First-principles data

Crystal, Symmetry, Case, Functional, Surface energy γ [J/m2]
Hf2Ta3VC6, C2/m, "(100) surface, 9.4 Å film", PET-OMat-S (machine-learned potential), 3.1
(100) LaAu2Ag2 surface, I4/mmm, film thickness 10.0 Å, optB88-vdW, 1.3
(10-10) PdAuSb2 surface, P-3m1, film thickness 7.4 Å, LDA+SOC, 0.7
FeNi5, P4/mmm, "(110) surface, 6.9 Å film", r2SCAN, 2.5